Simulation summary

amorphous InGaZnO4 (cooled at 270 K/ps), In atom (neighbours O at 2.05, 2.07, 2.17, 2.24 and 2.26 Å; nearest metal Ga at 3.11 Å; 2.27 Å from the defect) at an O vacancy (charge +2; the missing O was bonded to 3 In; nearest metals In at 2.3 Å, In at 2.5 Å, In at 2.7 Å, In at 3.2 Å and Ga at 3.5 Å) | LAK on r²SCAN geometries (remark: such values missed their lab check, which had only other elements; a learned potential made the glass) | ¹¹⁵In quadrupolar coupling constant C_Q 317 MHz | EFG asymmetry parameter η 0.27
gas-phase reaction NHCHCHNH → NHCHCN + H2 | r²SCAN-D4//PBE0-D3(BJ) (remark: the same calculation in ωB97M-V missed its lab check on main-group barriers) | transition-state enthalpy relative to reactants at 298 K, one step 378.3 kJ/mol
gas-phase DI channel e⁻ + WClBr₄ → 2e⁻ + WBr₄⁺ + Cl | B2GP-PLYP-D3(BJ)//ωB97X-D3(BJ) (remark: not checked against measurements) | 0 K thermochemical limit for the reaction 10.41 eV
amorphous SiO₂ with 4.1 OH per 100 Å² of surface, reaction [C2H3O2]* + WF6 → F* + [C2H3O2]WF5 at a full inhibitor layer of acetic acid (bound by AcOH + OH* → C2H3O2* + H2O; 3.4 per nm²), less one molecule per cell,, 1.45 nm² cell | HSE06-D3(BJ)//r²SCAN+rVV10 (remark: not checked against measurements; an unconfirmed saddle; one patch of a glass that a learned potential made; the slab has a lower form) | ETS − E(separated reactants) 0.47 eV | activation energy from the adsorbed state 0.89 eV